According to r2SCAN, triclinic In$_{5}$As$_{3}$PSb (space group P1, #1) has an energy relative to the composition-weighted average of In$_{5}$As$_{4}$Sb and In$_{5}$P$_{4}$Sb in their I$\bar{4}$ forms of 1.048 meV/atom.